DFT results

Calculations on orthorhombic C3H7CoNO7 [P212121] with r2SCAN+U+rVV10 yield a heat of formation of -0.86 eV per atom.